Calculated properties

LDA predicts that rutile-structured TiO₂ with 2 aluminum substituted for titanium and 1 missing oxygen atom per 16 formula units (lowest arrangement found, (101) film strained 50% of the way to the lattice of SnO2, space group P1, the ideal rutile cell's axes, single domain at 0 K and fixed strain) (remark: the same calculation in r2SCAN+rVV10 missed its lab check; the rutile cell can't hold a distortion that may lower it; for one orientation of the dopants; the cell is polar, so this may be a frozen ferroelectric's response; undoped rutile TiO2 comes out much too soft) has a mean static relative permittivity of 106, a static dielectric constant perpendicular to the film of 134, a static κ along the a axis of 81.5, a static dielectric constant along b of 86.1 and a c-axis static dielectric constant of 152.
LDA predicts that tetragonal P42/nmc ZrO₂ with La and Nb substituting 6.25% and 6.25% of the cations, respectively (fully relaxed Zr₂₈La₂Nb₂O₆₄ supercell, one special quasi-random structure) (remark: the same calculation in r2SCAN+rVV10 missed its lab check) has a direction-averaged clamped-strain static permittivity of 41.3, an ε_min^S (static, smallest principal value) of 26.1, a median principal value of the static relative permittivity tensor, constant strain of 37.4 and a largest principal static dielectric constant at fixed strain of 60.5.
PBEsol predicts that rutile-phase TiO₂ containing 1 Sc and 1 Ta in place of Ti atoms per 16 formula units (lowest arrangement found, stress-free, space group Fmm2, the ideal rutile cell's axes a ≤ b, single domain at 0 K and fixed strain) (remark: the same calculation in r2SCAN+rVV10 missed its lab check; a very soft mode makes the permittivity uncertain along one axis; functionals disagree over twofold along one direction; functionals disagree on how polar it is; the cell is polar, so this may be a frozen ferroelectric's response; undoped rutile TiO2 comes out much too soft) has a mean static relative permittivity of 550, a static κ along the a axis of 710, a static dielectric constant along b of 710 and a c-axis static dielectric constant of 248.
r²SCAN+rVV10 gives tetragonal (P42/nmc) ZrO2 with Ge on 12.5% of the cation sites, with the dopants clustered on neighbouring sites (stress-free, Zr28Ge4O64 cell) (remark: this method missed its lab check) a direction-averaged clamped-strain static permittivity of 36.4, an ε_min^S (static, smallest principal value) of 18.9, a median principal value of the static relative permittivity tensor, constant strain of 43.5 and a largest principal static dielectric constant at fixed strain of 46.9.
PBEsol predicts that La/F co-substituted polar orthorhombic HfO₂, La at 6.25% of the cation sublattice and F at 3.12% of the anion sublattice (fully relaxed Hf₃₀La₂O₆₂F₂ supercell, one special quasi-random structure) has a direction-averaged clamped-strain static permittivity of 23.0, a static dielectric tensor component ε_11 at fixed strain, with 1 along the long axis a of 20.2, a clamped static relative permittivity along b of 25.2 and a static dielectric constant parallel to the polarization axis c at constant strain of 23.7.
PBEsol predicts that polar orthorhombic (Pca21) HfO2 with Gd on 12.5% of the cation sites, Ge on 6.25% of the cation sites and compensating vacancies on 3.12% of the O sites (stress-free, one quasi-random Hf26Gd4Ge2O62 cell) has a direction-averaged clamped-strain static permittivity of 23.8, a static dielectric tensor component ε_11 at fixed strain, with 1 along the long axis a of 21.3, a clamped static relative permittivity along b of 24.9 and a static dielectric constant parallel to the polarization axis c at constant strain of 25.2.
r2SCAN predicts that polar orthorhombic (Pca21) Hf0.5Zr0.5O2 with Ga on 6.25% of the cation sites and compensating vacancies on 1.56% of the O sites ((111) film at -1% biaxial strain, one quasi-random Hf15Zr15Ga2O63 cell) (remark: not checked against measurements) has a direction-averaged clamped-strain static permittivity of 26.5, a through-thickness static dielectric constant at fixed strain of 28.5, an average high-frequency dielectric constant ε_∞ of 4.81, a static dielectric tensor component ε_11 at fixed strain, with 1 along the long axis a of 20.2, a clamped static relative permittivity along b of 26.2 and a static dielectric constant parallel to the polarization axis c at constant strain of 33.0.
r2SCAN gives tetragonal HfO₂:Ce (P42/nmc, Ce at 6.25% of cations) (in-plane lattice fixed to the polar phase's (111) plane at -2% biaxial strain, most stable orientation of this phase, one Hf₃₀Ce₂O₆₄ special quasirandom structure) (remark: the same calculation in r2SCAN+rVV10 missed its lab check; the tetragonal cell is distorted, and is tetragonal only on average) a direction-averaged clamped-strain static permittivity of 25.4, a static κ normal to the film at fixed strain, fourfold axis about 55° off the film normal of 21.9, an ε_min^S (static, smallest principal value) of 16.4, a median principal value of the static relative permittivity tensor, constant strain of 26.2 and a largest principal static dielectric constant at fixed strain of 33.5.
r²SCAN+rVV10 gives tetragonal Hf₀.₅Zr₀.₅O₂:Ce (P42/nmc, Ce at 9.38% of cations) (fully relaxed Zr₁₅Hf₁₄Ce₃O₆₄ supercell, one special quasi-random structure) (remark: this method missed its lab check; functionals disagree widely) a direction-averaged clamped-strain static permittivity of 53.7, an ε_min^S (static, smallest principal value) of 20.4, a median principal value of the static relative permittivity tensor, constant strain of 64.0 and a largest principal static dielectric constant at fixed strain of 76.7.
r²SCAN+rVV10 predicts that monoclinic (P21/c) Hf0.5Zr0.5O2 with Eu on 18.8% of the cation sites and compensating vacancies on 4.69% of the O sites (stress-free, one quasi-random Hf13Zr13Eu6O61 cell) has a direction-averaged clamped-strain static permittivity of 18.1, an ε_min^S (static, smallest principal value) of 16.0, a median principal value of the static relative permittivity tensor, constant strain of 18.8 and a largest principal static dielectric constant at fixed strain of 19.7.
PBEsol gives polar o-Hf₀.₅Zr₀.₅O₂ with 12.5% of the cations replaced by Al and 3.12% of the O sites left vacant as compensation ((111) film, biaxial strain ε = 0%, one quasi-random cation arrangement in a Hf₁₄Zr₁₄Al₄O₆₂ cell) (remark: not checked against measurements; a more distorted form of the stress-free polar phase is lower; linear only in small fields) a direction-averaged clamped-strain static permittivity of 30.8, a through-thickness static dielectric constant at fixed strain of 27.4, a static dielectric tensor component ε_11 at fixed strain, with 1 along the long axis a of 22.1, a clamped static relative permittivity along b of 29.2 and a static dielectric constant parallel to the polarization axis c at constant strain of 41.2.
r²SCAN+rVV10 gives Sc/F co-substituted polar orthorhombic HfO₂, Sc at 6.25% of the cation sublattice and F at 3.12% of the anion sublattice (fully relaxed Hf₃₀Sc₂O₆₂F₂ supercell, one special quasi-random structure) a direction-averaged clamped-strain static permittivity of 20.5, a static dielectric tensor component ε_11 at fixed strain, with 1 along the long axis a of 18.4, a clamped static relative permittivity along b of 21.8 and a static dielectric constant parallel to the polarization axis c at constant strain of 21.3.
LDA predicts that tetragonal P42/nmc ZrO₂ with Si and Sn substituting 6.25% and 6.25% of the cations, respectively (fully relaxed Zr₂₈Si₂Sn₂O₆₄ supercell, one special quasi-random structure) (remark: the same calculation in r2SCAN+rVV10 missed its lab check; the cell is held, and may deform if free) has a direction-averaged clamped-strain static permittivity of 37.5, an ε_min^S (static, smallest principal value) of 20.2, a median principal value of the static relative permittivity tensor, constant strain of 45.6 and a largest principal static dielectric constant at fixed strain of 46.6.
LDA predicts that the tetragonal P42/nmc phase of Hf₀.₅Zr₀.₅O₂ with 3.12% of the O sublattice left vacant without charge compensation (fully relaxed Hf₁₆Zr₁₆O₆₂ supercell, one special quasi-random structure) (remark: the same calculation in r2SCAN+rVV10 missed its lab check) has a direction-averaged clamped-strain static permittivity of 47.7, an ε_min^S (static, smallest principal value) of 19.6, a median principal value of the static relative permittivity tensor, constant strain of 60.9 and a largest principal static dielectric constant at fixed strain of 62.4.
r2SCAN gives (Gd, Nb) co-doped monoclinic Hf₀.₅Zr₀.₅O₂ (P21/c) with 12.5% Gd and 12.5% Nb on the cation sites (fully relaxed Hf₁₂Zr₁₂Gd₄Nb₄O₆₄ supercell, one special quasi-random structure) a direction-averaged clamped-strain static permittivity of 21.0, an ε_min^S (static, smallest principal value) of 16.8, a median principal value of the static relative permittivity tensor, constant strain of 22.0 and a largest principal static dielectric constant at fixed strain of 24.2.
PBEsol predicts that a perovskite cell of 8 CaTiO₃ units with co-substitution of 1 Ti by Y and 1 O by F (most favorable arrangement found, cell and ions relaxed, space group P1, pseudo-cubic axes with a ≤ b ≤ c, monodomain fixed-strain response at 0 K) (remark: the same calculation in r2SCAN+rVV10 missed its lab check; the cell is polar, so this may be a frozen ferroelectric's response; r2SCAN+rVV10 overestimates undoped CaTiO3's permittivity) has a mean static relative permittivity of 80.8, a static κ along the a axis of 86.4, a static dielectric constant along b of 77.1 and a c-axis static dielectric constant of 78.9.
r²SCAN+rVV10 predicts that tetragonal (P42/nmc) Hf0.5Zr0.5O2 with Mg on 3.12% of the cation sites and compensating vacancies on 1.56% of the O sites (clamped to the polar phase's (111) plane at 0% biaxial strain, in its own lowest orientation, one quasi-random Zr16Hf15MgO63 cell) (remark: this method missed its lab check) has a direction-averaged clamped-strain static permittivity of 55.5, a static κ normal to the film at fixed strain, fourfold axis about 55° off the film normal of 61.3, an ε_min^S (static, smallest principal value) of 18.9, a median principal value of the static relative permittivity tensor, constant strain of 65.1 and a largest principal static dielectric constant at fixed strain of 82.6.
r²SCAN+rVV10 with PBEsol's Born charges and ε∞ predicts that a (001) superlattice composed of the perovskites SrTiO₃ and BaTiO₃ (3 and 1 cation planes in turn, stress-free, space group Cm, pseudocubic axes a ≤ b, single domain at 0 K and fixed strain) (remark: this method missed its lab check; functionals disagree over twofold along one direction; the cell is polar, so this may be a frozen ferroelectric's response; its symmetry isn't settled; omits the quantum motion that keeps real SrTiO3 non-polar) has a mean static relative permittivity of 198, a static dielectric constant along the stacking direction of 145, a static κ along the a axis of 225, a static dielectric constant along b of 225 and a c-axis static dielectric constant of 145.
PBEsol gives tetragonal (P42/nmc) Hf0.5Zr0.5O2 with Gd on 6.25% of the cation sites and compensating vacancies on 1.56% of the O sites (clamped to the polar phase's (001) plane at -1% biaxial strain, in its own lowest orientation, one quasi-random Hf15Zr15Gd2O63 cell) (remark: the same calculation in r2SCAN+rVV10 missed its lab check; the tetragonal cell is distorted, and is tetragonal only on average) a direction-averaged clamped-strain static permittivity of 32.3, a static relative permittivity perpendicular to the film (constant strain, fourfold axis normal to the film) of 23.1, an ε_min^S (static, smallest principal value) of 22.9, a median principal value of the static relative permittivity tensor, constant strain of 35.1 and a largest principal static dielectric constant at fixed strain of 38.9.
r2SCAN gives orthorhombic Pca2_1 ZrO₂:La (6.25% of cation sites) with compensating vacancies on 1.56% and additional uncompensated vacancies on 1.56% of the O sites (fully relaxed Zr₃₀La₂O₆₂ supercell, one special quasi-random structure) (remark: not checked against measurements; the gap is narrow, which makes responses unsure) a direction-averaged clamped-strain static permittivity of 27.6, an average high-frequency dielectric constant ε_∞ of 5.48, a static dielectric tensor component ε_11 at fixed strain, with 1 along the long axis a of 22.9, a clamped static relative permittivity along b of 29.1 and a static dielectric constant parallel to the polarization axis c at constant strain of 30.9.
LDA gives perovskite-type BaZrO₃ ((001) film, -2% epitaxial strain, I4/mcm phase, pseudocubic a ≤ b, monodomain, at constant strain and T = 0 K) (remark: not checked against measurements) a mean static relative permittivity of 39.7, a static dielectric constant perpendicular to the film of 54.0, a static κ along the a axis of 32.5, a static dielectric constant along b of 32.5 and a c-axis static dielectric constant of 54.0.
PBEsol gives polar o-Hf₀.₂₅Zr₀.₇₅O₂ with 12.5% of the cations replaced by Gd and 3.12% of the O sites left vacant as compensation (fully relaxed Zr₂₁Hf₇Gd₄O₆₂ supercell, one special quasi-random structure) (remark: the polar phase is strongly distorted; a more distorted form of the stress-free polar phase is lower; linear only in small fields) a direction-averaged clamped-strain static permittivity of 30.8, a static dielectric tensor component ε_11 at fixed strain, with 1 along the long axis a of 23.7, a clamped static relative permittivity along b of 33.3 and a static dielectric constant parallel to the polarization axis c at constant strain of 35.4.
r²SCAN+rVV10 with PBEsol's Born charges and ε∞ gives perovskite-type SrSnO₃ ((110) thin film at a biaxial misfit strain of 0%, Pnma symmetry, a ≤ b in pseudocubic notation, single-domain state at 0 K, mechanically clamped) (remark: not checked against measurements; functionals give different space groups) a mean static relative permittivity of 16.0, a static dielectric constant perpendicular to the film of 16.1, a static κ along the a axis of 16.3, a static dielectric constant along b of 15.9 and a c-axis static dielectric constant of 15.8.
r²SCAN+rVV10 gives polar o-HfO₂ with 6.25% of the cations replaced by Gd and 1.56% of the O sites left vacant as compensation ((111) film, biaxial strain ε = +2%, one quasi-random cation arrangement in a Hf₃₀Gd₂O₆₃ cell) (remark: not checked against measurements) a direction-averaged clamped-strain static permittivity of 24.3, a through-thickness static dielectric constant at fixed strain of 22.6, an average high-frequency dielectric constant ε_∞ of 4.67, a static dielectric tensor component ε_11 at fixed strain, with 1 along the long axis a of 20.2, a clamped static relative permittivity along b of 25.5 and a static dielectric constant parallel to the polarization axis c at constant strain of 27.1.